According to r2SCAN+SOC, gold-site indium (5-fold site) in La$_2$Au$_3$AgSi$_4$ (space group P$\bar{4}$m2) (1 in 12) has an electronic density of states near the Fermi level (within about 0.4 eV) of 0.296 states/eV per atom.
According to r2SCAN, a neutral Ge vacancy in Sn2Ge3SiN8 (space group R3m) (28-atom cell, from the pure elements) has a defect formation energy of 6.77 eV.
At the vdW-DF-C09 level, a neutral Mn-on-Au antisite (site 3 of 4) in MnAu9Ag2 (space group P4/mmm) (24-atom cell) (remark: not the ground state) shows an electronic density of states near the Fermi level (within about 0.4 eV) of 0.343 states/eV per atom, a degree of spin polarisation around E$_F$ of -18.48 %, a net spin magnetization integrated over the cell of 12.84 Bohr magnetons and a maximum local spin moment of 4.163 Bohr magnetons.
At the optB88-vdW level, germanium-site bismuth in ordered Si$_{1.5}$Ge$_{0.5}$C (space group P2) (1 in 4) shows an electronic density of states near the Fermi level (within about 0.4 eV) of 0.084 states/eV per atom.
At the r2SCAN level, a neutral gallium monovacancy in GaTaO$_4$ (space group Pnc2) (24-atom cell, from the pure elements) shows a defect formation energy of 9.82 eV.
According to HSE06, the (001) surface of tolovkite (IrSbS) (space group P213) (6.0 Å film) has a surface energy γ of 1.22 J/m².
According to r2SCAN+SOC, a neutral Zr vacancy (next to 1 Nb, 12 Zn and 3 Zr) in HfZr2NbZn8 (space group Cm) (36-atom cell) has an electronic density of states near the Fermi level (within about 0.4 eV) of 0.755 states/eV per atom.
At the r2SCAN+D3(BJ) level, a 2D sheet of GeP (space group R$\bar{3}$m) (4 layers) shows an E$_{vac}$ − E$_{VBM}$ of 4.98 eV.